First-principles data

Compound, Space group, Case, Functional, Remark, Shortest Zn–Zn distance [Å]
triclinic Nb2Ag5ZnS8, No. 1, two solute atoms near each other, r2SCAN, -, 4.107
orthorhombic ZnAl5Fe8Ge2, No. 38, two solute atoms near each other, r2SCAN, doubtful, 2.967
Ta9Zn2Pd25, C2, far pair, r2SCAN, -, 4.787
BaNb6ZnO9, Pmm2, middle pair, r2SCAN, -, 4.133